Computed values

crystal; symmetry; system; theory; remark; result
amorphous In-Zn mixed oxide with a molar In-to-Zn ratio of 2:1; -; "In atom (with a share of the trapped electrons; neighbours O at 2.10, 2.12, 2.15 and 2.16 Å; nearest metal In at 2.80 Å; 2.28 Å from the defect) at an O vacancy (charge 0; the missing O was bonded to 3 In; nearest metals In at 1.7 Å, In at 2.3 Å, In at 2.5 Å, In at 3.0 Å and In at 3.2 Å)"; LAK ΔSCF on r²SCAN geometries; "not checked against measurements; a learned potential made the glass; the structure isn't a minimum in HSE06"; In 3d core-level binding energy shift relative to the In average in the defect-free film -0.17 eV
H⁺ release from aqueous [Fe(C₂H₃O₂)(H₂O)₅]⁺ to form dissolved [Fe(C₂H₃O₂)(OH)(H₂O)₄]; -; ligand, in any protonation state: acetate; ωB97M-V/C-PCM//B3LYP-D4 with no outer waters and a literature proton hydration energy; the same calculation in ωB97M-V/SMD missed its lab check; pKa value at 25 °C 8.9
monoclinic ZrO₂; P2₁/c; Ga–Ga complex (Ga(Zr)–Ga(Zr)), ground-state configuration in each charge state; HSE; "its two charges lie on unlike sites or axes; not checked against measurements"; "thermodynamic transition level ε(0/-2) relative to the valence band maximum at a hydrostatic volumetric strain of -1.5% 1.586 eV; thermodynamic transition level ε(0/-2) relative to the valence band maximum at a hydrostatic volumetric strain of +1.5% 1.601 eV; thermodynamic transition level ε(0/-2) relative to the valence band maximum under -2% biaxial strain in the (001) plane 1.668 eV; thermodynamic transition level ε(0/-2) relative to the valence band maximum under +2% biaxial strain in the (001) plane 1.560 eV; (0/-2) charge transition level above the VBM at -1% strain under uniaxial stress along [100] 1.629 eV; (0/-2) charge transition level above the VBM at +1% strain under uniaxial stress along [100] 1.548 eV"
adsorbate-free Ir(111); -; "C atom (in C11H10Co2O5; bonded to H, C and 2 Co) of the adsorbed product of the step CCTBA → CO* + C11H10Co2O5* (CCTBA dissociates at its Co-C bond), surface concentration Γ = 0.98 nm⁻²"; r²SCAN+rVV10; the product may have lower forms; "C-H bond distance 1.08 Å; internuclear distance of the carbon-carbon bond 1.33 Å; smallest bonded C–Co distance 1.90 Å; longest C-Co bond distance 1.98 Å; vertical offset Δz from the highest non-H atom of the pre-adsorption surface 4.2 Å"